Ti₂Rh [I4/mmm, #139], point defect Cu_Ti, 1 of 18 replaced by rMS-RPBEl -> density of electronic states g(E) within roughly 0.4 eV on either side of the Fermi level 0.764 states/eV per atom
Ba₂CuO₃ [Immm, #71], point defect N_O (next to 2 Cu), 6.67% N substitution by DFT (PBEsol) -> density of electronic states g(E) within roughly 0.4 eV on either side of the Fermi level 0.203 states/eV per atom
ScFe₄Ga₄Al₄ [I4/mmm, #139], point defect Tl_Al, 25% Tl substitution by DFT (PBEsol) -> density of electronic states g(E) within roughly 0.4 eV on either side of the Fermi level 0.593 states/eV per atom, spin polarization P close to the Fermi level -30.47 %, total magnetization of the cell 5.424 μB, maximum atom-resolved spin moment 1.474 μB
CsAgF₃ [I4/mcm, #140] by LDA (VWN) -> density of electronic states g(E) within roughly 0.4 eV on either side of the Fermi level 0.253 states/eV per atom
quadruple perovskite LuFe₄Cu₃O₁₂, point defect Hg_Cu, 1 of 6 replaced by AM05 -> density of electronic states g(E) within roughly 0.4 eV on either side of the Fermi level 0.566 states/eV per atom, total magnetization of the cell 22.55 μB, maximum atom-resolved spin moment 2.602 μB
Pd₅SnP [P4/mmm, #123] by optB88-vdW -> density of electronic states g(E) within roughly 0.4 eV on either side of the Fermi level 0.412 states/eV per atom
Ni₄AlGe [Pmc2₁, #26], neutral point defect Al_Ge, 24-atom host supercell by vdW-DF-cx -> density of electronic states g(E) within roughly 0.4 eV on either side of the Fermi level 0.560 states/eV per atom
Rh3IrGe4 [Pm], neutral Ge vacancy (site 4 of 4), 32-atom cell by HSE06 hybrid DFT -> density of electronic states g(E) within roughly 0.4 eV on either side of the Fermi level 0.365 states/eV per atom
Ge2SiC [Pm], neutral C interstitial, 24-atom cell by GFN1-xTB (tight binding) -> density of electronic states g(E) within roughly 0.4 eV on either side of the Fermi level 0.101 states/eV per atom
MgPt₄Zn₃ [I4/mmm, #139], point defect Sn_Zn (next to 4 Mg and 8 Pt), 1 of 15 replaced by r2SCAN+SOC (remark: doubtful) -> density of electronic states g(E) within roughly 0.4 eV on either side of the Fermi level 0.229 states/eV per atom
Hf2CrN3 [Immm], neutral B interstitial, 30-atom cell by optB88-vdW -> density of electronic states g(E) within roughly 0.4 eV on either side of the Fermi level 0.321 states/eV per atom, spin polarization P close to the Fermi level -16.91 %, total magnetization of the cell 8.103 μB, maximum atom-resolved spin moment 2.478 μB
Y₆Rh₅Cu [Cmmm, #65] by DFT (PBEsol) -> density of electronic states g(E) within roughly 0.4 eV on either side of the Fermi level 0.534 states/eV per atom, VRH shear modulus G 36.19 GPa, polycrystalline Young's modulus (Hill) 98.05 GPa, Hill-averaged Poisson ratio 0.355, polycrystalline longitudinal elastic wave velocity vl 4.512 km s⁻¹, aggregate shear-wave velocity VS 2.141 km s⁻¹
Cr₂C (dichromium carbide) [I4/mcm, #140] by r2SCAN meta-GGA -> density of electronic states g(E) within roughly 0.4 eV on either side of the Fermi level 0.817 states/eV per atom
SrCa₃Zn₂ [P4mm, #99], point defect Al_Zn (next to 4 Ca and 4 Sr), 1 of 8 replaced by OFR2 -> density of electronic states g(E) within roughly 0.4 eV on either side of the Fermi level 0.814 states/eV per atom
MgHfZn₁₁ [P-1, #2], point defect Li_Zn (site 5 of 7), 1 of 22 replaced by HISS -> density of electronic states g(E) within roughly 0.4 eV on either side of the Fermi level 0.199 states/eV per atom
TiPt2SSe5 [P3m1] by GFN1-xTB (tight binding) (remark: doubtful: it relaxed to a cell whose proportions differ from the given one's by over 8%) -> density of electronic states g(E) within roughly 0.4 eV on either side of the Fermi level 0.995 states/eV per atom